DFT results

Li replacing Si (Li$_\text{Si}$) in orthorhombic nickel monosilicide (NiSi) (Pnma) (rich limits set by the pure elements or spontaneous vacancies, ignoring other compounds) was studied in optB86b-vdW on r2SCAN geometries (remark: not checked against measurements), where its solution energy (Ni-rich, Li from bulk Li) equals -0.55 eV and its solution energy (Si-rich, Li from bulk Li) equals 0.43 eV.
Within r²SCAN, Sn on N's site in Ta2N (P-31m) (the lowest of the inequivalent sites, rich limits set by the pure elements or spontaneous vacancies, ignoring other compounds) (remark: not checked against measurements) is found to have a solution energy (Ta-rich, Sn from bulk Sn) of 7.11 eV and a solution energy (N-rich, Sn from bulk Sn) of 10.20 eV.
Within RPBE on rescaled r2SCAN geometries, O in an interstitial position (O$_\text{i}$) in hexagonal tantalum nitride (TaN) (P$\bar{6}$m2) (most stable site, O next to 3 Ta and 6 N, O taken from H2O with release of H2) (remark: not checked against measurements) is found to have a solution energy (without zero-point energy) of 2.95 eV and a solution energy (with zero-point energy from r2SCAN) of 2.80 eV.
an extra Li atom in amorphous SiOCN with 11% H (charge +1, Fermi level at mid-gap, mean over cells' lowest sites) was studied in r2SCAN+rVV10 on r2SCAN geometries (remark: not checked against measurements; the glass is a bond-switching model), where its solution energy (against bulk Li) equals -1.39 eV and its solution energy (against a free Li atom) equals -3.01 eV.
Ag replacing Co (Ag$_\text{Co}$) in cubic cobalt disilicide (CoSi$_{2}$) (Fm$\bar{3}$m) was studied in PBEsol on r2SCAN geometries (remark: not checked against measurements), where its solution energy (against bulk Ag and bulk Co) equals 2.89 eV.
One Ne atom in amorphous SiO2 (at one cell's lowest site, centred 2.95 Å from the nearest atom of the undisturbed glass, closest contact Ne to O 2.97 Å) was studied in r2SCAN+rVV10 (remark: not checked against measurements; a learned potential made the glass), where its solution energy (from the free gas, negative if bound) equals -0.16 eV and its zero-point correction to the solution energy equals 0.01 eV.
an extra Y atom in amorphous Si4O5N2 (charge +1, Fermi level at mid-gap, mean over cells' lowest sites) was studied in r²SCAN (remark: not checked against measurements; a learned potential made the glass), where its solution energy (against bulk Y) equals -2.13 eV and its solution energy (against a free Y atom) equals -6.24 eV.
Ti in an interstitial position (Ti$_\text{i}$) in tetragonal ditungsten nitride (W$_{2}$N) (I4$_{1}$/amd) was studied in r²SCAN (remark: not checked against measurements; the host's order may not be its lowest; the ideal crystal is unstable in this method; a lower, disordered structure isn't counted; it pushes an atom of W off its site), where its solution energy (against bulk Ti) equals 5.25 eV.